Calculated properties

When AgO (Cccm) is calculated with r²SCAN+rVV10, for the best-conducting or the mean polarisation, the lowest plasmon resonance energy (max-conductivity or avg. polarization) is 1.68 eV.
We ran r²SCAN+rVV10 on RbLiCrO4 (P31c) and found that its magnetic moment per atom is 0.00 μ_B/atom.
We ran hybrid DFT (HSE06) on Na2BaO2 (P-3m1) and found that its computed minimum direct energy gap is 4.47 eV.
We ran DFT (r2SCAN) on CaHg3 (Pm-3m) and found that its atomic volume is 25.0 A^3/atom.
We ran DFT (r2SCAN) on α-Sr3(PO4)2 (R-3m) and found that its magnetic moment per atom is 0.00 μ_B/atom.
We ran DFT (r2SCAN) on K3Ag3N2 (R-3m) and found that its E_f is 0.21 eV per atom.
When SnCl3 (R3) is calculated with r²SCAN+rVV10, the magnetic moment per atom is 0.00 μ_B/atom.
When NaGaI3Br (P21/c) is calculated with r²SCAN+rVV10, the mass density is 4.12 g/cm³, the decomposition energy ΔEd (compound minus competing phases) is 4 meV per atom and the E_coh is 2.63 eV per atom.